First-principles data

At the r2SCAN+D4 level, AlGaF6 [R-3] (remark: doubtful: it includes the strain energy of another functional's geometry) shows a GaF3–AlF3 mixing energy (R-3c endmembers as reference) of 4.779 meV atom⁻¹.